Formula; Symmetry; Functional; Remark; Highest phonon at Γ with LO-TO splitting [cm⁻¹]
spinel ZnCr2S4; Fd-3m; r2SCAN, harmonic; with Born charges and ε∞ in PBEsol+U; 386